DFT results

Cd3ZnTe3S (Pmm2) | PBEsol | hole mass (harmonic mean over directions) 0.468 m_e | shear modulus (Hill average) 16.70 GPa | Young's modulus (Hill average) 44.69 GPa | highest zone-centre vibration of the computed cell 256.2 cm⁻¹ | energy of mixing from Cd3ZnS4 and Cd3ZnTe4 in the Pmm2 structure 34.54 meV/atom | Poisson's ratio (Hill average) 0.338
Ga2B2P3Sb (R3m) | mTASK | hole mass (harmonic mean over directions) 0.220 m_e